{"compound": "native oxide of molybdenum, modeled as amorphous MoO3 with 4.1 OH per nm²", "system": "HfCl4 adsorbed, 1.46 nm² cell", "method": "HSE06-D3(BJ)//r²SCAN+rVV10", "remark": "not checked against measurements; one patch of a glass that a learned potential made", "energy change on adsorption of the intact molecule (negative if bound) [eV]": -1.10}
{"compound": "hydroxylated monoclinic ZrO2(-111), with 4.5 bridging OH per nm²", "system": "tricarbonyl(trimethylenemethane)ruthenium adsorbed on a full inhibitor layer of butanethiol (bound by BuSH + OH* → C4H9S* + H2O; 3.0 per nm²), less one molecule per cell,, 1.33 nm² cell", "method": "HSE06-D3(BJ)//r²SCAN+rVV10", "remark": "not checked against measurements", "energy change on adsorption of the intact molecule (negative if bound) [eV]": -1.04}
{"compound": "amorphous SiO2 with 4.1 OH/nm²", "system": "Mo(CO)6 adsorbed on a full inhibitor layer of butyl(dimethylamino)dimethylsilane (bound by SiMe2(nBu)(NMe2) + H* → SiC6H15* + C2H7N; 2.1 per nm²), 1.45 nm² cell", "method": "ωB97M-V//r²SCAN+rVV10", "remark": "not checked against measurements; one patch of a glass that a learned potential made; the slab has a lower form", "energy change on adsorption of the intact molecule (negative if bound) [eV]": -0.49}
{"compound": "amorphous Si2N2O (1.7 NH2/nm², 3.4 OH/nm², 3.4 NH/nm²)", "system": "MoO2Cl2 adsorbed on a full inhibitor layer of (dimethylamino)trimethylsilane (bound by SiMe3(NMe2) + H* → SiC3H9* + C2H7N; 2.5 per nm²), less one molecule per cell,, 1.18 nm² cell", "method": "rev-vdW-DF2//r²SCAN+rVV10", "remark": "not checked against measurements; one patch of a glass that a learned potential made; the slab has a lower form", "energy change on adsorption of the intact molecule (negative if bound) [eV]": -0.89}
{"compound": "amorphous TiO2 with 4.1 OH per nm²", "system": "bis(ethylbenzene)molybdenum adsorbed, 1.46 nm² cell", "method": "r²SCAN+rVV10", "remark": "not checked against measurements; an electron probably moves on adsorption; one patch of a glass that a learned potential made; the adsorbed molecule is an ion", "energy change on adsorption of the intact molecule (negative if bound) [eV]": -1.72}
{"compound": "clean (100)-oriented TiN surface", "system": "MoO2Br2 adsorbed on a full inhibitor layer of aniline (bound by aniline → C6H6N* + ½ H2; 4.5 per nm²), less one molecule per cell,, 1.78 nm² cell", "method": "optB88-vdW//r²SCAN+rVV10", "remark": "not checked against measurements", "energy change on adsorption of the intact molecule (negative if bound) [eV]": -3.67}
{"compound": "pristine Co(0001)", "system": "bis(cyclopentadienyl)cobalt adsorbed on a full inhibitor layer of aniline (bound by aniline → C6H6N* + ½ H2; 2.0 per nm²), 1.47 nm² cell", "method": "optB88-vdW//r²SCAN+rVV10", "remark": "not checked against measurements; its electronic state is in doubt; the inhibitors move aside, over an unknown barrier", "energy change on adsorption of the intact molecule (negative if bound) [eV]": -1.15}
{"compound": "amorphous Al2O3 with 7.2 OH/nm²", "system": "MoOCl4 adsorbed on a full inhibitor layer of butylphosphonic acid (bound by BuPO3H2 + OH* → PC4H10O3* + H2O; 5.4 per nm²), less one molecule per cell,, 1.11 nm² cell", "method": "r²SCAN+rVV10", "remark": "not checked against measurements; includes a rearrangement of the surface; one patch of a glass that a learned potential made; the reference layer relaxed to a lower form; the slab has a lower form", "energy change on adsorption of the intact molecule (negative if bound) [eV]": -1.00}
{"compound": "amorphous HfO2 with 6.7 OH/nm²", "system": "tetrakis(dimethylamido)hafnium adsorbed on a full inhibitor layer of acetylacetone (enol) (bound by Hacac + OH* → C5H7O2* + H2O; 3.3 per nm²), less one molecule per cell,, 1.19 nm² cell", "method": "HSE06-D3(BJ)//r²SCAN+rVV10", "remark": "not checked against measurements; one patch of a glass that a learned potential made", "energy change on adsorption of the intact molecule (negative if bound) [eV]": -0.82}
{"compound": "pristine W(110)", "system": "(cyclopentadienyl)tris(dimethylamido)hafnium adsorbed on a full inhibitor layer of ethanol (bound by EtOH → C2H5O* + ½ H2; 6.7 per nm²), less one molecule per cell,, 1.48 nm² cell", "method": "rev-vdW-DF2//r²SCAN+rVV10", "remark": "not checked against measurements; its electronic state is in doubt; the reference layer relaxed to a lower form", "energy change on adsorption of the intact molecule (negative if bound) [eV]": -0.69}
{"compound": "pristine Mo(110)", "system": "bis(ethylbenzene)molybdenum adsorbed on a full inhibitor layer of bis(dimethylamino)dimethylsilane (bound by SiMe2(NMe2)2 → SiC6H17N2* + ½ H2; 2.0 per nm²), less one molecule per cell,, 1.54 nm² cell", "method": "r²SCAN+rVV10", "remark": "not checked against measurements; a structure isn't fully relaxed", "energy change on adsorption of the intact molecule (negative if bound) [eV]": -1.88}
{"compound": "pristine Ru(0001)", "system": "tricarbonyl(2,3-dimethylbutadiene)ruthenium adsorbed on a full inhibitor layer of butanal (bound by butanal → C4H7O* + ½ H2; 3.8 per nm²), less one molecule per cell,, 1.57 nm² cell", "method": "optB88-vdW//r²SCAN+rVV10", "remark": "not checked against measurements; it binds more strongly between the inhibitors", "energy change on adsorption of the intact molecule (negative if bound) [eV]": -0.70}
{"compound": "Cu2O(100) with a bridging OH density of 5.6 nm⁻², as a model of the native oxide on Cu", "system": "Mo(CO)6 adsorbed, 1.43 nm² cell", "method": "HSE06-D3(BJ)//r²SCAN+rVV10", "remark": "not checked against measurements", "energy change on adsorption of the intact molecule (negative if bound) [eV]": -0.67}
{"compound": "amorphous WO3 with 4.1 OH per nm² (a model of tungsten's native oxide)", "system": "MoCl5 adsorbed on a full inhibitor layer of butylphosphonic acid (bound by BuPO3H2 + OH* → PC4H10O3* + H2O; 1.4 per nm²), less one molecule per cell,, 1.46 nm² cell", "method": "rev-vdW-DF2//r²SCAN+rVV10", "remark": "not checked against measurements; one patch of a glass that a learned potential made", "energy change on adsorption of the intact molecule (negative if bound) [eV]": -0.79}
{"compound": "pristine Pt(111)", "system": "MoO2Cl2 adsorbed on a full inhibitor layer of aniline (bound by aniline → aniline*; 1.8 per nm²), 1.67 nm² cell", "method": "r²SCAN+rVV10", "remark": "not checked against measurements", "energy change on adsorption of the intact molecule (negative if bound) [eV]": -1.49}
{"compound": "amorphous Ta2O5 with 4.7 OH per nm²", "system": "bis(ethylcyclopentadienyl)ruthenium adsorbed on a full inhibitor layer of aniline (bound by aniline + OH* → C6H6N* + H2O; 3.9 per nm²), 1.27 nm² cell", "method": "optB88-vdW//r²SCAN+rVV10", "remark": "not checked against measurements; one patch of a glass that a learned potential made; the slab has a lower form", "energy change on adsorption of the intact molecule (negative if bound) [eV]": -0.97}
{"compound": "a-Si3N4 surface bearing 4.3 NH2 groups and 4.3 NH groups per nm²", "system": "Mo(CO)6 adsorbed on a full inhibitor layer of acetylacetone (enol) (bound by Hacac + NH2* → C5H7O2* + NH3; 3.4 per nm²), less one molecule per cell,, 1.16 nm² cell", "method": "rev-vdW-DF2//r²SCAN+rVV10", "remark": "not checked against measurements; one patch of a glass that a learned potential made; the slab has a lower form", "energy change on adsorption of the intact molecule (negative if bound) [eV]": -0.55}
{"compound": "adsorbate-free Ge(100) with p(2×2) dimer buckling", "system": "AsH3 adsorbed, 1.28 nm² cell", "method": "HSE06-D3(BJ)//r²SCAN+rVV10", "remark": "not checked against measurements", "energy change on adsorption of the intact molecule (negative if bound) [eV]": -0.97}
{"compound": "bare C54-TiSi2(001)", "system": "tetrakis(dimethylamido)hafnium adsorbed on a full inhibitor layer of pyridine (bound by pyridine → C5H4N* + H*; 3.8 per nm²), less one molecule per cell,, 1.57 nm² cell", "method": "r²SCAN+rVV10", "remark": "not checked against measurements; the slab has a lower form", "energy change on adsorption of the intact molecule (negative if bound) [eV]": -0.95}
{"compound": "bare Cu(111)", "system": "HfCl4 adsorbed on a full inhibitor layer of pivalic acid (bound by tBuCOOH → C5H9O2* + ½ H2; 3.4 per nm²), 1.48 nm² cell", "method": "r²SCAN+rVV10", "remark": "not checked against measurements", "energy change on adsorption of the intact molecule (negative if bound) [eV]": -0.35}
{"compound": "NiSi(010) without adsorbates, in the Pnma convention that takes b as the shortest axis", "system": "HfCl4 adsorbed on a full inhibitor layer of (dimethylamino)trimethylsilane (bound by SiMe3(NMe2) → SiC5H14N* + ½ H2; 0.9 per nm²), 1.13 nm² cell", "method": "optB88-vdW//r²SCAN+rVV10", "remark": "not checked against measurements; the slab has a lower form", "energy change on adsorption of the intact molecule (negative if bound) [eV]": -1.49}